{"formula": "CoNi5Rh4", "sg": "C2/m", "case": "(1 0 0) slab, 12.8 Å film", "xc": "r²SCAN+rVV10", "remark": "doubtful: it includes the strain energy of another functional's geometry", "surface formation energy [J/m2]": 2.70}
{"formula": "LaRh4Sc5", "sg": "P4/mmm", "case": "(1 1 0) slab, 9.1 Å film", "xc": "rMS-RPBEl", "remark": "doubtful: it includes the strain energy of another functional's geometry", "surface formation energy [J/m2]": 1.36}
{"formula": "TbZrSb", "sg": "I4/mmm", "case": "(100) surface, 4.2 Å film", "xc": "GGA-PBEsol", "surface formation energy [J/m2]": 1.40}
{"formula": "V3W", "sg": "Fm-3m", "case": "(1 1 0) slab, 6.4 Å film", "xc": "HISS", "remark": "doubtful: it includes the strain energy of another functional's geometry", "surface formation energy [J/m2]": 3.15}